trigonal ZrHfSbAs in P-3m1, no. 164 by r2SCAN → worst-axis resistivity scaling figure of merit ρ0 × λ 54.5 ×10⁻¹⁶ Ω m²
tetragonal Cr₂N (dichromium nitride) in I4₁/amd, no. 141 by r2SCAN → intraband plasma frequency 2.92 eV, rms band velocity at the Fermi level 2.50 ×10⁵ m/s, ρ0 × λ 15.4 ×10⁻¹⁶ Ω m², plasma frequency along the direction where it is lowest 2.16 eV, maximum plasma frequency 3.23 eV, product of bulk resistivity and mean free path (ρ0λ) along the optimal axis 12.8 ×10⁻¹⁶ Ω m²
La4Ru2Pt in Cc by r2SCAN → La 5d contribution to N(EF) in states per eV per La atom 0.56, La 4f contribution to N(EF) in states per eV per La atom 0.054, Ru 4d contribution to N(EF) in states per eV per Ru atom 0.39, Pt 5d contribution to N(EF) in states per eV per Pt atom 0.077
hexagonal Ag₂PtPd in P6₃/mmc, no. 194 by r2SCAN → C11 264 GPa, C12 126 GPa, C13 108 GPa, C33 249 GPa, C44 34.5 GPa
Ba2Au4In3Sb in P-4m2 by r2SCAN → occupation n_5p per In atom 2.4, centroid of the occupied In 5p PDOS (EF = 0) -2.78 eV, occupation n_5s per Sb atom 1.8, centroid of the occupied Sb 5s PDOS (EF = 0) -9.43 eV, occupation n_5p per Sb atom 3.8, centroid of the occupied Sb 5p PDOS (EF = 0) -3.16 eV
Mg4AgAu2 in R-3m by r2SCAN → Fermi-level density of states 0.28 per eV per atom
MnPd2Au5 in Pbam by r2SCAN → net magnetic moment μ 0.00 Bohr magnetons per atom
tetragonal InCuSiSe₄ in I-4, no. 82 by HSE06 → computed energy gap 2.19 eV
hexagonal ZnNi₃Ca₂ in P6₃/mmc, no. 194 by r2SCAN → modulus of rigidity (G) 33.6 GPa, modulus of elasticity in tension 89.1 GPa, Poisson's ratio 0.33, crystal density 5.57 g cm⁻³, bulk modulus 85.8 GPa, universal anisotropy index (5G_V/GR + KV/KR − 6) 0.22
orthorhombic URhTlSe₃ in Cmcm, no. 63 by r2SCAN+rVV10 → DOS(EF) (with SOC) 0.39 per eV per atom
monoclinic PtCo₂Zr₈ in C2/m, no. 12 by r2SCAN → enthalpy of formation -0.26 eV per atom
tetragonal ZnMn in P4/nmm, no. 129 by r2SCAN → Re(ε) at 633 nm -1.1, imaginary permittivity ε″ at 633 nm 14
hexagonal Rh₃YbB₂ in P6/mmm, no. 191 by r2SCAN → occupation n_5d per Yb atom 1.7, centroid of the occupied Yb 5d PDOS (EF = 0) -3.73 eV, occupation n_4f per Yb atom 13.6, centroid of the occupied Yb 4f PDOS (EF = 0) -0.52 eV, occupation n_4d per Rh atom 8.2, centroid of the occupied Rh 4d PDOS (EF = 0) -3.48 eV
trigonal Mg₂BaRb₃H₉ in P-3m1, no. 164 by HSE06 → computed minimum direct band gap 3.39 eV, computed band gap including spin-orbit coupling 3.38 eV
triclinic YS₂Cl₂ in P-1, no. 2 by r2SCAN+rVV10 → cell volume per atom 28.3 Å3/atom
tetragonal CoFeLaSi₂ in I-4m2, no. 119 by r2SCAN → modulus of rigidity (G) 77.6 GPa, modulus of elasticity in tension 181 GPa, Poisson's ratio 0.17, crystal density 6.28 g cm⁻³, bulk modulus 90.8 GPa, universal anisotropy index (5G_V/GR + KV/KR − 6) 0.64